Computed values

ωB97M-V/SMD//B3LYP-D4 with 12 explicit outer waters and a learned potential's vibrations run on aqueous conversion of [MoO(C4H4O6)(OH)(H2O)2] (octahedral, doublet, ligand bound by 1 alcohol O and 1 carboxyl O, protonated at alcohol O and carboxyl O) to [MoO(C4H4O6)(OH)(H2O)] (octahedral, doublet, ligand bound by 1 alcohol O, 1 alcohol OH and 1 carboxyl O, protonated at carboxyl O and coordinated alcohol O), balanced by liquid water; ligand, in any protonation state: L-tartrate (remark: not checked against measurements; unsure by about 10 kJ/mol) finished: standard ΔG at 25 °C = 6.0 kJ mol⁻¹
r²SCAN-D4/SMD//B3LYP-D4 with no outer waters run on aqueous conversion of [GeCl(OH)(H2O)2] (seesaw, singlet) to [GeCl(OH)] (bent, singlet), balanced by liquid water (remark: not checked against measurements) finished: standard ΔG at 25 °C = 5.7 kJ mol⁻¹
LC-ωPBE-D3(BJ)/SMD//B3LYP-D4 with no outer waters run on aqueous conversion of [Ba(C4H5O6)(H2O)8]⁺ (tricapped trigonal prismatic, singlet, ligand bound by 1 carboxyl O, protonated at alcohol O ×2 and carboxyl O) to [Ba(C4H5O6)(H2O)7]⁺ (dodecahedral, singlet, ligand bound by 1 carboxyl O, protonated at alcohol O ×2 and carboxyl O), balanced by liquid water; ligand, in any protonation state: L-tartrate (remark: not checked against measurements) finished: standard ΔG at 25 °C = -2.2 kJ mol⁻¹
PBE0-D3(BJ)/SMD//B3LYP-D4 with no outer waters run on aqueous conversion of [NiF(H2O)5]²⁺ (octahedral, doublet) to [Ni(HF)(OH)(H2O)4]²⁺ (octahedral, quartet), balanced by liquid water (remark: not checked against measurements) finished: standard ΔG at 25 °C = 7.9 kJ mol⁻¹
r²SCAN-D4/SMD//B3LYP-D4 with no outer waters run on aqueous conversion of [Ge(C4H5O5)(OH)3] (tetrahedral, singlet, ligand bound by 1 alcohol O, protonated at carboxyl O ×2) to [Ge(C4H4O5)(OH)2(H2O)] (trigonal bipyramidal, singlet, ligand bound by 1 alcohol O and 1 carboxyl O, protonated at carboxyl O), balanced by liquid water; ligand, in any protonation state: L-malate (remark: not checked against measurements) finished: standard ΔG at 25 °C = -10.2 kJ mol⁻¹
LC-ωPBE-D3(BJ)/SMD//B3LYP-D4 with no outer waters run on the aqueous conversion of [TeOF(OH)2]⁻ (seesaw, singlet) to [TeO2F]⁻ (trigonal pyramidal, singlet), balanced by liquid water (remark: not checked against measurements) finished: standard ΔG at 25 °C = 11.2 kJ mol⁻¹
ωB97M-V/SMD//B3LYP-D4 with no outer waters run on aqueous conversion of [Bi(C6H5O2)(H2O)6]²⁺ (distorted pentagonal bipyramidal, singlet, ligand bound by 1 phenolic O, protonated at phenolic O) to [Bi(C6H5O2)(H2O)4]²⁺ (pentagonal pyramidal, singlet, ligand bound by 1 phenolic O and 1 phenolic OH, protonated at coordinated phenolic O), balanced by liquid water; ligand, in any protonation state: catecholate (remark: not checked against measurements) finished: standard ΔG at 25 °C = -14.1 kJ mol⁻¹
r²SCAN-D4/SMD//B3LYP-D4 with no outer waters run on the aqueous conversion of [Fe(C2H3N3)2(H2O)4]²⁺ (octahedral, quintet, ligand bound by 2 ring N, protonated at ring N ×2) to [Fe(C2H3N3)2(H2O)3]²⁺ (trigonal bipyramidal, quintet, ligand bound by 2 ring N, protonated at ring N ×2), balanced by liquid water; ligand, in any protonation state: 1,2,4-triazole (remark: not checked against measurements) finished: standard ΔG at 25 °C = 5.3 kJ mol⁻¹
LC-ωPBE-D3(BJ)/SMD//B3LYP-D4 with no outer waters run on aqueous conversion of [Cr(C2H3O2)2(H2O)4]⁺ (octahedral, quartet, ligand bound by 2 carboxyl O) to [Cr(C2H3O2)2(H2O)3]⁺ (octahedral, quartet, ligand bound by 3 carboxyl O), balanced by liquid water; ligand, in any protonation state: acetate (remark: not checked against measurements) finished: standard ΔG at 25 °C = 12.6 kJ mol⁻¹
ωB97M-V/SMD//B3LYP-D4 with no outer waters run on aqueous conversion of [Fe(CN)2(H2O)4]⁺ (octahedral, doublet, ligand bound by 2 C) to [Fe(CN)2(H2O)4]⁺ (octahedral, sextet, ligand bound by 2 C), ligand, in any protonation state: cyanide (remark: not checked against measurements) finished: standard ΔG at 25 °C = -9.0 kJ mol⁻¹
ωB97M-V/SMD//B3LYP-D4 with no outer waters run on aqueous conversion of [Sn(C3H3O4)(H2O)3]⁺ (distorted seesaw, singlet, ligand bound by 1 carboxyl O, protonated at carboxyl O) to [Sn(C3H3O4)(H2O)2]⁺ (seesaw, singlet, ligand bound by 2 carboxyl O, protonated at carboxyl O), balanced by liquid water; ligand, in any protonation state: malonate (remark: not checked against measurements) finished: standard ΔG at 25 °C = 5.5 kJ mol⁻¹
PBE0-D3(BJ)/SMD//B3LYP-D4 with no outer waters run on aqueous conversion of [Ag(C2O4)2]³⁻ (roughly T-shaped, singlet, ligand bound by 3 carboxyl O) to [Ag(C2O4)2]³⁻ (tetrahedral, singlet, ligand bound by 4 carboxyl O), ligand, in any protonation state: oxalate (remark: not checked against measurements) finished: standard ΔG at 25 °C = 3.1 kJ mol⁻¹